Calculated properties

Compound, Case, Method, Remark, "Core-level F 1s binding energy (from the Fermi level, calibrated to one measured line) [eV]"
"bare NiSi(010), in the setting Pnma, whose b is the shortest axis", "F atom (in C2F3O; bonded to C; one of 3 alike) of reacted CF3COOH (split into OH (on Si) and C2F3O (on Ni and Si)), coverage 0.89 per nm²", PBEsol ΔSCF on r2SCAN+rVV10 geometries, "its lab check passed, but had no case like this; the thin slab distorts; the surface is metastable, as it has a lower form; other products may be lower", 686.76